Computed values

Si2STeSe2 in Cm, #8
functional: r²SCAN+rVV10
energy of mixing from Si2SSe3 and Si2STe3 in the Cm structure: 10.36 meV/atom